* ScHfAu₂ [Fm-3m, #225]: PBEsol ΔHf -0.63 eV atom⁻¹
* ordered Al₀.₂₅In₀.₇₅N [P-43m, #215]: N12 maximum phonon frequency at Γ (simulation cell) 642.2 1/cm, mixing energy relative to AlN and InN in the F-43m structure 43.57 meV atom⁻¹
* K₂AuAgS₂ [C2/m, #12]: r²SCAN lowest zone-center optical phonon frequency (negative if imaginary) 28.28 1/cm, direction-averaged optical dielectric constant 4.255, orientationally averaged refractive index in the long-wavelength limit 2.063
* metacinnabar (mercury sulfide), under uniaxial strain of -0.5% in the [001] direction: PBEsol+D3 strain energy 0.007 meV atom⁻¹, axial stress under uniaxial loading (tensile positive) -0.006 GPa